First-principles data

optB86b-vdW on r2SCAN geometries gives migration of the platinum interstitial in Ti2AlN (P63/mmc) (remark: not checked against measurements) a migration barrier (within the (001) plane) of 0.27 eV and a solution energy at the highest saddle (against bulk Pt) of 0.55 eV. DFT-HSE06 gives a sulfur atom occupying a nitrogen lattice site complexed with the nitrogen self-interstitial (S_N–N_i) in wurtzite GaN (minimum-energy configuration at every charge state) (remark: the pair may not be bound; not checked against measurements) a transition level above the valence band top at a hydrostatic volume change of -1.5% (+1/0) of 1.075 eV, a transition level above the valence band top at a hydrostatic volume change of +1.5% (+1/0) of 1.081 eV, a transition level above the valence band top at -2% biaxial strain in the (001) plane (+1/0) of 1.040 eV, a transition level above the valence band top at +2% biaxial strain in the (001) plane (+1/0) of 0.989 eV, a transition level above the valence band top at -1% strain under uniaxial stress along [100] in the most favourable orientation (+1/0) of 1.023 eV and a transition level above the valence band top at +1% strain under uniaxial stress along [100] in the most favourable orientation (+1/0) of 1.080 eV. rev-vdW-DF2 gives the band of the symmetric C-H stretch of CH2 bonded to C and N (one mode per cell) at the reacting site after the step O-H* + (O)2Hf(NEtMe)2* → (O)3Hf(NEtMe)* + HNEtMe (earlier: Hf(NEtMe)4 binds at O-H and loses NEtMe as HNEtMe, then the grafted group loses NEtMe as HNEtMe to another O-H) on amorphous SiO2 surface model (OH coverage = 4.1 nm⁻²) (cell area 1.5 nm²) (remark: one small patch, and a learned potential made the glass; the product may have lower forms) a mean length of the stretching bonds of 1.109 Å. DFT-PBEsol predicts that Al in place of Cu at a Σ5 symmetric tilt grain boundary in FCC Cu (boundary plane (310), tilt axis [001]) (0.20 nm² of boundary per Al atom, tensile test along the boundary normal at T = 0 K, in-plane lattice constants held fixed, 40-site bicrystal, shortest in-plane dimension 3.6 Å, boundary separation 12 Å) (remark: not checked against measurements; too small to tell from the scatter between runs) has a change in the ideal tensile strength from the clean boundary's of 8.6 %. DFT-HSE06 predicts that a bromine atom occupying an oxygen lattice site (Br_O) in m-HfO2 (charge +2, spin 1/2, on the O site with 3 Hf at a mean 2.08 Å, about C1 symmetry, nucleus: O with 4 Hf at 2.17 to 2.28 Å, 4.89 Å from the atom with the most spin) (remark: this charge is never the stable one) has a net p spin on the atom (in its PAW sphere) of 0.021 electrons. RPBE ΔSCF on r2SCAN+rVV10 geometries gives a C atom (bonded to 2 H, N and C; one of 4 alike) of intact adsorbed SiH2(NEt2)2 on pristine iridium (111) substrate (adsorption density 0.63 nm⁻²) (remark: its lab check passed, but had no case like this; at best metastable, as a reacted form is lower) a core-level C 1s binding energy (from the Fermi level, calibrated to one measured line) of 284.93 eV. RPBE//r2SCAN+rVV10 predicts that the reaction RuO4 → RuO3* + O* (dissociative adsorption) on bare Ru(0001) (1.01 nm² cell) (remark: not checked against measurements) has an adsorption energy before reaction (negative if bound) of -2.42 eV. LAK on r2SCAN geometries predicts that an In atom (bonded to 5 O; 2.84 Å from the defect) at interstitial H (charge +1; as a hydroxyl; nearest metals Zn at 2.5 Å, In at 2.7 Å, In at 2.8 Å, In at 2.8 Å and In at 3.4 Å) in amorphous In-Ga-Zn oxide (In:Ga:Zn = 10:1:1) (remark: such values missed their lab check, which had only other elements; a learned potential made the glass) has a quadrupole coupling C_Q of ¹¹⁵In of -331 MHz. DLPNO-CCSD(T)/CBS//B3LYP-D4 plus ωB97M-V/SMD solvation gives the Si–Ge oxidation reaction between HO2⁻ and the SiH2(GeH3)–GeH3 molecular cluster model of SiGe in aqueous solution (with 1 more explicit water and 1 M etchant, oxidation over multiple steps) (remark: this method missed its lab check; with so few waters the barrier may be far off; ωB97M-V's barriers for Ge and SiGe are far above those from measured etch rates) a Gibbs energy barrier at 25 °C (largest rise from the reactants or any minimum reached first) of 36.6 kJ/mol and a log10 of the Eyring rate per bond in s⁻¹ (25 °C, 1 mol/L of etchant) of 6.4. binary-encounter-Bethe (BEB) theory on G0W0 levels//ωB97X-D3(BJ) predicts that gaseous SiH2BrI (name: bromoiodosilane) (remark: this method missed its lab check) has a peak total electron-impact ionization cross section of 13.7 Å². RPBE on r2SCAN geometries gives migration of the beryllium interstitial in Ta (P42/mnm) (remark: not checked against measurements) a solution energy at the highest saddle (against bulk Be) of 2.21 eV. r2SCAN + transition-state theory with a kT/h prefactor predicts that a near-interface N-Ga3 dangling bond for Al2SiO5 on GaN(0001) (1.1 Å into the GaN from interface 2, the N face, (000-1), of GaN against Al2SiO5, total charge 0, reaction: N-H + H′2 → N-H′ + HH′) (remark: one path at one site in one model; not checked against measurements) has a log10 of the zero-point-corrected forward rate per second (at 125 °C) of -5.1, a log10 of the zero-point-corrected forward rate per second (at 400 °C) of 2.5, a log10 of the zero-point-corrected reverse rate per second (at 125 °C) of -5.1 and a log10 of the zero-point-corrected reverse rate per second (at 400 °C) of 2.5.